{"compound": "Ca2GeSiN4", "space_group": "Pc", "method": "r²SCAN", "net spin moment [μB/atom]": 0.00}
{"compound": "AsBrCl₆", "space_group": "P4̄2₁m, No. 113", "method": "r²SCAN+D4", "net spin moment [μB/atom]": 0.00}
{"compound": "orthorhombic CrO₄V", "method": "r²SCAN", "largest site-resolved magnetic moment [μ_B]": 2.34, "J_s [T]": 0.00, "ferromagnetic stabilization energy relative to the lowest competing magnetic order [meV per magnetic atom]": -16, "measured": "ordered moment = 2.1 μB (CrO4V type, for Cr, neutron diffraction)"}
{"compound": "CoPdHg8", "space_group": "Pm-3m", "system": "double counting: fixed, kelvin: 600", "method": "PBEsol+DMFT at 600 K with a fixed double counting", "magnetic-ion PDOS normalized to the total DOS at the poorer DMFT gap edge (0 when the gap is absent or determined by a wide band) [%]": 0.0}